[vdW-DF-cx] hexagonal NbHfCS in P-6m2: density of states within about 0.4 eV of the Fermi level = 0.341 states/eV per atom
[MACE-MPA-0 (machine-learned potential)] hexagonal intermetallic U2CuAuSn2 in P-6m2, 1 + 1 superlattice: elastic Debye temperature = 187.0 K
[DFT-PBEsol] monoclinic manganese cobalt nickel silicide Mn2CoNiSi2 in P2_1/c, 2 + 2 superlattice: density of states within about 0.4 eV of the Fermi level = 0.664 states/eV per atom, spin polarisation near the Fermi level = -18.16 %, largest spin moment on one atom = 2.671 μB
[r2SCAN+rVV10] monoclinic Ge4SeSTe2 in Pm, 1 + 1 superlattice: mean distance from Se to its 3 nearest neighbours = 2.594 Å, mean distance from S to its 3 nearest neighbours = 2.466 Å
[DFT-r2SCAN] orthorhombic TiSeS in Imma, 1 + 1 superlattice: density = 4.168 g/cm³, mean distance to the nearest neighbour = 2.471 Å, lattice constant a = 7.029 Å, lattice constant b = 7.234 Å, lattice constant c = 9.959 Å, mean distance from S to its 3 nearest neighbours = 2.433 Å
[OFR2] L12 Rh3Ta (remark: doubtful: it includes the strain energy of another functional's geometry): energy of formation = -0.61 eV per atom
[DFT (LDA)] tetragonal intermetallic CrFeCoRu in I-4m2, 1 + 1 superlattice: net moment = 0.08 μB per atom
[DFT-r2SCAN] orthorhombic intermetallic MoPdPt in Cmme, 2 + 2 superlattice: volume = 15.1 Å³ per atom